First-principles data

formula	symmetry	theory	energy relative to the P3m1 structure [meV/atom]
3C-SiC	F-43m	GFN1-xTB (tight binding)	-678.6